Simulation summary

At the DFT-PBEsol level, PtTiY (space group P4/nmm) (in the unit cell of YScPt) shows a ρ_ph(300 K) in the ab plane of 51.38 μΩ cm, a 300 K lattice-scattering resistivity along c of 101.3 μΩ cm, a dimensionless electron–phonon coupling λ_el-ph of 0.539 and an electron mean free path at 300 K of 2.589 nm. According to DFT-r2SCAN, SnHgYb (space group P63mc) ((0001) in-plane biaxial strain of -2%) (remark: doubtful) has an electronic density of states near the Fermi level (within about 0.2 eV) of 0.320 states/eV per atom. At the DFT-PBEsol level, K2CsH6N3 (space group Cm) shows an ω_max(Γ) of the simulation cell of 3367 cm-1. At the r2SCAN-L level, GaRu2Cr (space group Fm-3m) (in the unit cell of CrMn2Ga) shows an electronic density of states near the Fermi level (within about 0.2 eV) of 1.106 states/eV per atom, a mean carrier speed at the Fermi energy of 1.767 10⁵ m/s, a near-E_F spin polarization of 75.11 % and a largest atomic spin magnetic moment of 1.653 Bohr magnetons. According to PET-OMAD-S (machine-learned potential), PtAg3 (space group Pm-3m) (+1% biaxial strain in the (111) plane) (remark: without LO-TO splitting) has a highest optical phonon frequency at Γ of 183 cm-1. According to DFT (LDA), Mg2BaCs2S4 (space group C2/m) has an E_form of -1.62 eV per atom. At the rVV10 level, Ge2As2Te5 (space group P-3m1) (-1.5% [11-20] uniaxial strain) shows a computed band gap of 0.26 eV. At the DFT-r2SCAN level, CuPd2Zn (space group Fm-3m) (in the unit cell of MgPd2Cu) shows a lowest zone-centre optic mode frequency (negative when imaginary) of 136.6 cm-1. At the vdW-DF-cx level, IrRbCs2Cl6 (space group Fm-3m) shows an E_form of -1.84 eV per atom. According to MACE-MPA-0 (machine-learned potential), WAlInO6 (space group P-31c) (remark: without LO-TO splitting) has a highest optical phonon frequency at Γ of 785 cm-1. According to N12, Al2In3P2Sb3 (space group R3m) has a computed band gap of 0.00 eV. At the DFT (LDA) level, Pb3CdTe4 (space group Pmm2) (remark: doubtful: the gap is so narrow that the bands may be crossed or inverted) shows a computed band gap of 0.02 eV.